## CS2V2 (R-3m, rhombohedral), bismuth incorporated on the sulfur sublattice, 1 out of 14
r2SCAN+D3(BJ) results
energy of substitution: 1.1 eV

## MoTa3 (I4/mmm, tetragonal), neutral tantalum-on-molybdenum antisite, 32-atom supercell
r²SCAN results
mean outward NN displacement Δr around the defect: 0.037 angstrom
largest host-atom relaxation distance: 0.040 angstrom

## D03 triiron silicide, cadmium incorporated on the iron sublattice (next to 8 Fe), 1 out of 24
r²SCAN results
remark: doubtful
total magnetic moment per cell: 51.48 μ_B

## As2Te5 (C2/m, monoclinic), neutral tellurium vacancy (2-fold site), 35-atom supercell
MS-B86bl results
density of states within about 0.4 eV of the Fermi energy: 0.255 states/eV per atom

## Ga4P3Sb (Cm, monoclinic), (0 1 0)-oriented surface, 5.9 Å thick film
r²SCAN results
electron affinity (EA): 4.9 eV

## Be2Mg4SSe2Te3 (Cm, monoclinic)
HSE06 results
hole eff. mass (directional harmonic avg.): 0.470 m₀
mixing energy relative to BeMg2Te2Se and BeMg2SeS2 in the Cm structure: -5.254 meV per atom

## rock-salt AgBr (Fm-3m), I substituting for Br, 1 in 16
PBEsol results
energy of substitution: 0.2 eV

## H4ISb (P4/nmm, tetragonal)
rev-vdW-DF2 results
heat of formation: 0.1 eV atom⁻¹

## Cs2F4Hg (I4/mmm, tetragonal)
HSE06 results
heat of formation: -2.3 eV atom⁻¹

## In5Pd11 (P2/m, monoclinic), neutral palladium vacancy (site 6 of 7), 32-atom supercell
r2SCAN+SOC results
density of states within about 0.4 eV of the Fermi energy: 0.321 states/eV per atom

## As2SiSr, thin film exposing the (110) face, ~10 Å thick, indexed on the ordered crystal's axes
WC results
E_vac − E_VBM: 4.1 eV

## Fe7Mn (I4/mmm, tetragonal)
HSE06 results
calculated E_gap: 0.0 eV

## NiAuSnBi (P3m1)
PBEsol results
average volume per atom: 21 Å³/atom

## K2Ag2ZrS4 (C2), neutral S vacancy, 36-atom cell, from the pure elements
r²SCAN results
remark: doubtful: it includes the strain energy of another functional's geometry
formation energy E_f: 2.9 eV

## CuHf5Zn4 (P4/mmm, tetragonal), neutral hafnium vacancy (site 1 of 3), 40-atom supercell
r²SCAN results
mean outward NN displacement Δr around the defect: -0.226 angstrom
largest host-atom relaxation distance: 0.227 angstrom

## CuRb2Se4Ta (Fddd, orthorhombic), (0 1 0)-oriented surface, 17.3 Å thick film
PBEsol results
E_surf: 0.2 J m-2

## Hf2S3Se3Zr (P31m, trigonal)
r2SCAN+D3(BJ) results
hole eff. mass (directional harmonic avg.): 0.331 m₀

## γ-trititanium pentoxide, tungsten incorporated on the titanium sublattice (site 1 of 2), 4.17% W doping
HSE12 results
remark: doubtful: the cell isn't fully relaxed
density of states within about 0.4 eV of the Fermi energy: 0.044 states/eV per atom

## HfZr3S8 (R-3m)
vdW-DF3-opt1 results
remark: doubtful: it includes the strain energy of another functional's geometry
mixing energy relative to HfS2 and ZrS2 in the R-3m structure: 0.458 meV per atom

## Mo2SSe2Te (P-6m2, hexagonal)
rVV10 results
bulk modulus B: 49 GPa

## zirconium disilicide (ZrSi2) (Cmcm, orthorhombic), (1 0 0)-oriented surface, 5.5 Å thick film
HSE12s results
calculated E_gap: 0.0 eV
lab value: bulk ZrSi2 (Cmcm): band gap = 0 eV (metallic, no gap)

## As5Nb2P3Ta2 (Cm, monoclinic)
r²SCAN results
unit-cell parameter a: 9.199 angstrom
lattice constant b: 3.375 angstrom
c-axis lattice parameter: 13.47 angstrom

## Al2Pt8Si (P-1, triclinic), silver incorporated on the platinum sublattice (10-fold site), 1 out of 24
r²SCAN results
unit-cell parameter a: 3.958 angstrom
lattice constant b: 5.440 angstrom
c-axis lattice parameter: 8.273 angstrom
avg. dopant–NN distance (10 neighbors): 2.821 angstrom
volume change per atom: 0.234 %

## AsCu2SbSr (P4/nmm, tetragonal), (1 0 0)-oriented surface, 8.8 Å thick film
PBEsol results
work function Φ: 4.1 eV

## BiIr2O6 (P-31m, trigonal)
r²SCAN results
remark: not the ground state
average volume per atom: 13 Å³/atom

## gadolinium fluorosulfide (GdSF) (P4/nmm, tetragonal), neutral gadolinium vacancy, 24-atom cell, chemical potentials of the pure elements
SevenNet-0 (machine-learned potential) results
formation energy E_f: 8.7 eV

## silver tetrabromomercurate (Ag2HgBr4) (I-42m, tetragonal), selenium incorporated on the bromine sublattice, 1 out of 20
GW (G₀W₀@r2SCAN) results
remark: doubtful
calculated largest energy gap near the Fermi level: 1.378 eV

## Ru4Si3V (P4/mmm, tetragonal), neutral ruthenium-on-vanadium antisite, 32-atom cell, chemical potentials of the pure elements
PBEsol results
formation energy E_f: 2.2 eV

## Ag2GeHgS2Te2 (Fmm2, orthorhombic), (1 1 0)-oriented surface, 9.0 Å thick film
LDA results
remark: doubtful: the cells may differ in a second way, such as a distortion that only some of them made, so their differences needn't come from the stated change
electron affinity (EA): 4.4 eV

## Ir3RhSn2 (Pmn21)
PBEsol results
bulk modulus B: 237 GPa

## calcium chloride (CaCl2), thin film exposing the (101) face, thickness ≈ 14 Å, I substituted for the outermost Cl
GW (G₀W₀@r2SCAN) results
calculated min. direct gap: 6.884 eV

## Al6Co5Ru (Cmmm, orthorhombic), nickel incorporated on the cobalt sublattice (site 3 of 3), 20% Ni doping
HSE06 results
density of states within about 0.4 eV of the Fermi energy: 0.205 states/eV per atom